Mg<sub>4</sub>N<sub>2</sub>S (space group No. 227), La<sub>Mg</sub> by a hydrogen-like model (on r2SCAN+rVV10's band mass) (remark: a hydrogen-like estimate) → ionisation energy of the La donor (E<sub>CBM</sub> − E<sub>D</sub>) from HSE06 0.05 eV, distance of the deepest charge transition level from the closer band edge, calculated with HSE06 0.05 eV
Ba<sub>24</sub>CuSb<sub>7</sub>(BO<sub>3</sub>)<sub>8</sub> (space group No. 164) by HSEsol → net spin moment 0.01 Bohr magnetons per atom
Er<sub>4</sub>WN<sub>4</sub> (space group No. 87) by r²SCAN → atomic volume 14.2 Å3/atom
Ti<sub>13</sub>P<sub>2</sub>S<sub>27</sub> (space group No. 143) by HSE06+D3 → enthalpy of formation -1.32 eV per atom
Ti<sub>6</sub>TlB<sub>11</sub> (space group No. 166) by PBEsol → calculated density 5.98 g/cm^3, E<sub>compound</sub> − E<sub>competing</sub> phases 21 meV/atom, electronic DOS g(E<sub>F</sub>) 0.21 per eV per atom
Ti<sub>8</sub>VB<sub>18</sub> (space group No. 166) by r²SCAN → incompressibility 264 GPa
MgAl<sub>2</sub>SnN<sub>4</sub>(101) slab (space group No. 114) by r²SCAN → γ<sub>surf</sub> 2.36 J/m2
Zn<sub>7</sub>Sb<sub>16</sub>TeF<sub>64</sub> (space group No. 12) by HSE06 → calculated energy gap 2.67 eV
NaDyO2 (space group R-3m) by r²SCAN → calculated density 6.58 g/cm^3, E<sub>compound</sub> − E<sub>competing</sub> phases 11 meV/atom
CuCrMo<sub>2</sub>O<sub>8</sub>(1-11) slab (space group No. 2), on: cation by r2SCAN+U → adsorption energy of H<sub>2</sub>O at a cation site -1.62 eV, adsorption energy of NH<sub>3</sub> at a cation site -1.88 eV, adsorption energy difference (H<sub>2</sub>O minus NH<sub>3</sub>) at a metal or metalloid cation site 0.26 eV
Bi2Ge2S7 (space group P1) by r2SCAN+rVV10 → enthalpy of formation -0.32 eV per atom
Mn<sub>7</sub>Pt<sub>2</sub>I<sub>14</sub>(0001) slab (space group No. 147) by r2SCAN+U+rVV10 → ionisation energy 5.74 eV